Computed values

DFT (LDA) run on (10-10)-oriented TaGeC₂ surface (P6₃mc, hexagonal), slab thickness = 8.4 Å finished: surface formation energy = 1.84 J/m^2
DFT (PBE) run on HfCoSi, (110) surface slab, slab thickness of about 8 Å, indexed in the ordered cell, Co atoms nearest the surface replaced with Ni finished: mean nearest-neighbor separation = 2.394 Å, height difference Δz between the highest and lowest atoms = 6.129 Å, shortest interatomic distance between a substituted site and the remainder of the film = 2.383 Å
HSE06@PBE run on (100)-oriented GaAlP₂ surface (P-4m2, tetragonal), slab thickness = 13.6 Å finished: electron affinity = 4.19 eV
non-SCC DFTB+LJ (tight binding) run on w-BN (P63mc), (11-20) surface, 12.8 Å film finished: surface formation energy = 1.49 J/m^2
revPBE+D3(BJ) run on LuIn3 (Pm-3m), (111) surface, 7.8 Å film finished: WF = 3.82 eV
DFT (PBE) run on In₃P₂As (I-4m2, tetragonal) finished: a-axis lattice constant = 4.269 Å, cell length c = 18.07 Å
DFT (LDA) run on WS₂, substitutional bromine on the sulfur site (BrS) in a sheet, 1/24 substitution (remark: doubtful: it includes the strain energy of another functional's geometry) finished: substitution energy = 1.94 eV
SevenNet-0 (machine-learned potential) run on Ba₂HfZrO₆ (P4/mmm, tetragonal), neutral vacant oxygen site (VO) (next to 2 Zr), pure-element reservoirs, 30-atom supercell finished: defect formation energy = 6.62 eV
DFT (r2SCAN) run on (100)-oriented In₂O₃ surface (C2/m, monoclinic), slab thickness = 5.8 Å finished: surface formation energy = 0.92 J/m^2
WC run on Co₄HfZrSiGe₃ (Amm2, orthorhombic) finished: mean atomic volume = 14.0 Å3/atom
DFT (PBEsol) run on Ag₃Li₂Cd (P-3m1, trigonal) finished: bulk modulus B = 66 GPa
DFT (LDA) run on (010)-oriented AlNbO₄ surface (Cmmm, orthorhombic), slab thickness = 12.9 Å finished: computed energy gap = 1.53 eV
DFT (r2SCAN) run on α-quartz BeF₂, substitutional sulfur on the fluorine site (SF), 1/18 substitution (remark: doubtful) finished: cell length c = 5.280 Å, ΔV/V (per-atom volumes) = 8.595 %
DFT (PBEsol) run on CdMgZn₂Te₄ (Pm, monoclinic) finished: E_f = -0.48 eV per atom
DFT (PBE) run on Rb₂Hf₂O₅ (P4/mmm, tetragonal), neutral vacant oxygen site (VO) (6-fold site), periodic cell with 36 atoms finished: average outward relaxation of the first-neighbor shell around the defect = 0.020 Å, greatest distance moved by any host atom = 0.061 Å
DFT (PBEsol) run on (11-20)-oriented GaVC₂ surface (P3m1, trigonal), slab thickness = 5.1 Å finished: mean nearest-neighbor separation = 1.876 Å, z_max − z_min of the slab's atomic positions = 3.958 Å, minimum interatomic distance = 1.519 Å
DFT (LDA) run on (11-20)-oriented MnFePt surface (P3m1, trigonal), slab thickness = 6.4 Å (remark: doubtful) finished: WF = 5.06 eV
DFT (r2SCAN) run on CoNi₂ (P-3m1, trigonal) finished: total magnetic moment per atom = 1.06 μB per atom
HSEsol run on AgCu₃O₂, (0001) surface slab, slab thickness of about 12 Å, indexed in the ordered cell, O atoms nearest the surface replaced with Se finished: electron affinity = 3.89 eV
DFT (PBE) run on EuGe2-type CaSi₂ finished: density of states within about 0.2 eV of the Fermi energy = 0.181 states/eV per atom, ⟨v_F⟩ = 6.348 10⁵ m/s
DFT (r2SCAN) run on zinc-blende HfC finished: a-axis lattice constant = 5.021 Å
DFT (PBEsol) run on Mg₃Cu₅ (Amm2, orthorhombic) (remark: doubtful: the k-mesh, or the interpolation on it, may be too coarse) finished: density of states within about 0.2 eV of the Fermi energy = 0.302 states/eV per atom
rVV10 run on In2SeS (P63mc), sheet, 2 layers (remark: doubtful) finished: electron affinity = 5.32 eV
DFT (PBE) run on Tc₂Al (I4/mmm, tetragonal), neutral hydrogen in an interstitial position (Hᵢ), periodic cell with 27 atoms finished: density of states within about 0.4 eV of the Fermi energy = 0.459 states/eV per atom
MACE-MPA-0 (machine-learned potential) run on Sn8Sb4Br3Cl (R-3m) finished: mean atomic volume = 31.7 Å3/atom
DFT (PBE) run on Zn2STe (R3m) finished: computed maximum bandgap in the neighbourhood of the Fermi energy = 0.351 eV, computed energy separation between the highest filled and lowest empty states = 0.351 eV [lab value: ZnS0.5Te0.5 (alloy): band gap 2.36 eV]
vdW-DF-C09 run on GeSb₂Se₂Te₂ (R3m, rhombohedral), free-standing 2D crystal, 2-layer (remark: doubtful) finished: electron affinity = 4.81 eV
PET-MAD-S 1.6 (machine-learned potential) run on HfTi₂N₃ (Immm, orthorhombic) finished: bulk modulus B = 237 GPa
DFT (PBEsol) run on Mg₂CdZnO₄ (C2/m, monoclinic) finished: VRH shear modulus G = 74.40 GPa, Young's modulus (Voigt–Reuss–Hill average) = 193.0 GPa, VRH Poisson's ratio = 0.297
DFT (LDA) run on (100)-oriented Pt₂GeSi surface (Pmn2₁, orthorhombic), slab thickness = 7.3 Å finished: WF = 5.05 eV
HSE06@PBE run on (10-10)-oriented wurtzite GeC surface, H-terminated 14.0 Å slab finished: computed energy gap = 3.43 eV
PW91 run on (110)-oriented Li₂CaSi surface (P4/mmm, tetragonal), slab thickness = 7.5 Å finished: WF = 3.11 eV